First-principles data

4H-SiC (P63mc), carbon–silicon divacancy (Va_C–Va_Si), 4H polytype, charge -1, spin 1/2, on the quasi-cubic site of C and the quasi-cubic site of Si, about Cs symmetry, nucleus: Si with 4 C at 1.82 to 1.90 Å, 1.82 Å from the atom with the most spin, mean of 2 alike by HSE06 (remark: the isotropic part lacks core polarization) -> eigenvalue of A(²⁹Si) closest to zero 30.1 MHz, median-magnitude eigenvalue of A(²⁹Si) 31.0 MHz, ²⁹Si A-tensor eigenvalue of greatest magnitude 32.9 MHz
amorphous indium gallium zinc oxide with an atomic ratio of In:Ga:Zn = 1:1:2, In atom (neighbours O at 2.08, 2.12, 2.12, 2.14 and 2.57 Å; nearest metal Zn at 3.08 Å; 4.21 Å from the defect) at an O vacancy (charge +1; the missing O was bonded to 1 In, 1 Ga and 2 Zn; nearest metals Zn at 1.7 Å, Zn at 2.0 Å, In at 2.3 Å, Ga at 2.9 Å and Ga at 3.7 Å) by HSE06 on r2SCAN geometries (remark: a learned potential made the glass; this form is never the stable one in HSE06) -> s contribution to the local spin moment in the PAW sphere 0.003 electrons, spin-up minus spin-down p occupancy of the atom's PAW sphere 0.001 electrons, atomic d spin population ρd within the PAW radius 0.000 electrons
ZrO2 in the polar orthorhombic Pca2_1 phase, (001) thin film under -1% epitaxial strain, equal biaxial, single-domain, Cartesian 1 along the longest lattice vector, 3 along +P with fluorite as the zero of polarization by LDA (remark: not checked against measurements) -> piezoelectric coefficient e33 -1.49 C/m², piezoelectric coefficient e31 -0.89 C/m², piezoelectric coefficient e32 -1.75 C/m², piezoelectric coefficient e15 -0.10 C/m², piezoelectric coefficient e24 0.84 C/m²
non-crystalline Si3N4 with 4.3 surface NH2 and 4.3 surface NH per square nanometer, (cyclopentadienyl)trimethoxohafnium adsorbed on a full inhibitor layer of acetylacetone (enol) (bound by Hacac + NH2* → C5H7O2* + NH3; 3.4 per nm²), less one molecule per cell,, simulation cell cross-section 1.16 nm² by r2SCAN+rVV10 (remark: one patch of a glass that a learned potential made; the slab has a lower form) -> closest Hf···O contact, Hf of the molecule to O of an inhibitor 2.29 Å, height of the precursor Hf atom above the topmost heavy atom of the undisturbed layer 1.9 Å, net Bader charge of the adsorbed molecule -0.03 e